Computed values

MGGAC predicts that a (1 0 0)-oriented KInTe2 surface in I4/mcm (slab thickness = 12.8 Å) has an ionization potential of 6.00 eV. MS0 predicts that the (100) surface of LiAuS2 in C2/m (16.8 Å film) has an ionization potential of 6.12 eV. r²SCAN+D3(BJ) predicts that a sheet of BiSbSe3 (remark: doubtful) has an ionization potential of 5.84 eV. vdW-DF3-opt1 gives a 2D form of In2PbF4 in I4/mmm (2 ML) an ionization potential of 4.97 eV. LDA predicts that a (0 1 0)-oriented Li2CaI4 surface in C2/m (slab thickness = 11.4 Å) has an ionization potential of 5.87 eV. LDA gives the (100) surface of Na5BrI4 in I4/mmm (9.0 Å film) an ionization potential of 5.85 eV. PBEsol gives the (11-20) surface of Sr3Bi2 in P-3m1 (11.2 Å film) an ionization potential of 3.24 eV. HSE06+D3 predicts that a 2D form of YHBrI in P-3m1 (1-layer slab) (remark: doubtful) has an ionization potential of 6.71 eV. r2SCAN predicts that the (001) surface of CuPdBiSe3 in P212121 (13.3 Å film) has an ionization potential of 5.22 eV. r2SCAN gives the (11-20) surface of BaBePH in P3m1 (13.9 Å film) an ionization potential of 3.75 eV. r2SCAN predicts that the (010) surface of SrCF in C2/m (10.2 Å film) has an ionization potential of 4.67 eV. r²SCAN+D4 gives a (0 1 0) slab of SrZnO2 (strontium zinc oxide) in Pnma (slab thickness = 8.3 Å) an ionization potential of 4.28 eV.